Simulation summary

At the harmonic transition-state theory on optB88-vdW//rev-vdW-DF2 level, the reaction Ru(dmbd)(CO)3* → Ru(CH3C(CH2)C(CH2)CH2)(CO)3* + H* on Ru(10-15) (dmbd: 2,3-dimethylbutadiene) (remark: the same calculation in rev-vdW-DF2 missed its lab check on barriers; it probably has a faster way to split; only an estimate, as no saddle converged) shows a decadic logarithm of the forward rate coefficient in s⁻¹ at 200 °C of 9.0, a decadic logarithm of the forward rate coefficient in s⁻¹ at 300 °C of 9.8, a decadic logarithm of the forward rate coefficient in s⁻¹ at 400 °C of 10.4, a log10 of the reverse rate coefficient in s⁻¹ per surface site at 300 °C, for unit coverages of the reacting species of -0.5 and a log₁₀ of the surface reaction probability per collision from the gas phase at 300 °C of 0.0. According to ωB97M-V//ωB97X-D3(BJ), the gas-phase dissociation Ru(allyl)Cl(CO)⁺ → Ru(allyl)Cl + CO⁺ (remark: not checked against measurements) has a ΔE_diss(0 K) of 7.77 eV. At the optB88-vdW//rev-vdW-DF2 level, the reaction RuO4* → RuO3* + O* on Al-terminated RuAl(100) precovered with 16.7 O per nm² (1.07 nm² of surface per periodic cell) (remark: the same calculation in rev-vdW-DF2 missed its lab check on clean surfaces' barriers; the layer has a lower arrangement that the search missed; the surface itself rearranges; the layer rearranges into a lower form than its reference; a reactant or product has no intact minimum) shows an E_TS − E(gas-phase reactant) of -3.96 eV. According to LDA, perovskite SrTiO3:Ga,Ta (1 Ga_Ti + 1 Ta_Ti per 8 f.u.) (lowest arrangement found, stress-free, space group R-3, pseudocubic axes a ≤ b ≤ c, single domain at 0 K and fixed strain) (remark: the same calculation in r2SCAN+rVV10 missed its lab check; functionals disagree on whether it's polar; omits the quantum motion that keeps real SrTiO3 non-polar) has a large-signal permittivity along c over ±1 MV/cm of 150, a polarization change ΔP along c under an applied field of 1 MV/cm of 13.19 μC cm⁻² and a stored energy density at 1 MV/cm along the c axis of 4.48 J/cm³. At the HSE06 ΔSCF on r2SCAN+rVV10 geometries level, a Cl atom (bonded to Hf; accepting an H bond from O; Cl-Hf 2.50 Å) of intact adsorbed HfCl4 on amorphous Al2O3 with 7.2 OH groups/nm² (adsorbed at an areal density of 0.90/nm²) (remark: not checked against measurements; one small patch, and a learned potential made the glass; the surface is metastable, as it has a lower form; a bond of the surface opens) shows an E_B(Cl 2p3/2) − E_B(Cl 2p3/2, Cl bonded to Hf in HfCl4 gas) of -2.69 eV. According to GGA-PBEsol, a rutile-type TiO2–SnO2 superlattice with (001) interfaces (5 and 1 cation planes in turn, stress-free, space group Cmcm, the ideal rutile cell's axes a ≤ b) (remark: not checked against measurements; the rutile cell can't hold a distortion that may lower it) has a unit-cell dimension a of 4.629 Å, a b of 4.629 Å, a lattice parameter c of 2.988 Å, a V_cell/Z of 32.01 Å^3 and a greatest deviation of any interaxial angle from 90° of 0.3 degrees. At the scalar-relativistic ωB97M-V level, an isolated pair of neutral N and Sc atoms (lowest electronic state found, head-on collision, by centre-of-mass energy) (remark: not checked against measurements; the basis may hold a barely bound electron too tightly) shows a r_min(E = 300 eV) of 0.544 Å. At the r2SCAN-D4//PBE0-D3(BJ) level, the gas-phase reaction TiF4 → TiF3 + F shows a BDE_298 of 584.0 kJ/mol. According to transition-state theory with Eckart tunneling on PW6B95-D3(BJ)//ωB97X-D3(BJ), the gas-phase formation of Al(CH3)2I and HCl from Al(CH3)2Cl and HI by protonolysis (remark: the same calculation in ωB97M-V missed its lab check on rates) has a log10 k_HPL at 100 °C (k in cm³/molecule/s) of -13.1, a log10 k_HPL at 200 °C (k in cm³/molecule/s) of -13.1, a log10 k_HPL at 300 °C (k in cm³/molecule/s) of -13.1 and a log10 k_HPL at 400 °C (k in cm³/molecule/s) of -13.1. At the rev-vdW-DF2 with HSE06 band edges level, Ta on Ga's site in alpha-Ga2O3 in R-3c (with the pure elements as reservoirs) (remark: not checked against measurements) shows a defect formation enthalpy with the Fermi energy at midgap of -3.59 eV and a most stable charge state with the Fermi level at midgap of 2 e. At the r2SCAN+rVV10 level, free-standing 2H-MoS2 monolayer with Au at the S site (remark: a lower bound, as the guest's own compounds aren't counted; not checked against measurements) shows a formation energy of the neutral defect, Mo-rich, relative to face-centred cubic Au of 2.16 eV and a formation energy of the neutral defect, S-rich, relative to face-centred cubic Au of 3.55 eV. According to r2SCAN+rVV10, a freestanding (010)-oriented antipolar Pbca ZrO2 thin film with a thickness of 6 cation layers (indexed with a = 10.1 Å, b = 5.3 Å, c = 5.1 Å, slab cell relaxed in plane, per-area values normalized to the as-cut area, no adsorbates) (remark: not checked against measurements) has an average surface M–O_2c bond length of 1.97 Å, an average Bader charge of 2-fold coordinated surface O of -1.22 e, an average surface M–O_3c bond length of 2.11 Å, an average Bader charge of 3-fold coordinated surface O of -1.34 e, an average surface M–O_4c bond length of 2.28 Å and an average Bader charge of 4-fold coordinated surface O of -1.39 e.